Calculated properties

With rVV10, we obtain for a sheet of YCuMnTe3 (Cmcm) (2 layers) a net spin moment of 0.79 Bohr magnetons per atom.
Calculations on WNb2ZrN4 (P3m1, no. 156) with BLYP yield an electronic density of states near the Fermi level (within about 0.2 eV) of 0.409 states/eV per atom.
With LDA, we obtain for the point defect Ge_P (next to 4 N) in P4N6O (Pnnm, no. 58) (site fraction 1/16) a total spin moment per cell of 0.947 μ_B and a largest local spin magnetic moment μ_spin of 0.126 μ_B.
Calculations on the point defect V_Rh^{0} in Ga3NiRh2 (P4/mmm, no. 123) (simulation box of 24 atoms) with LDA yield an electronic density of states near the Fermi level (within about 0.4 eV) of 0.465 states/eV per atom.